Computed values

CpHf(NMe2)3/Ni(111), bare surface (coverage 1.20 per nm², intact) was studied in vdW-DF2 (remark: partly dissociated, with a bond stretched by over 18%), where its d_min(Hf_ads-Ni_surf) equals 2.77 angstrom.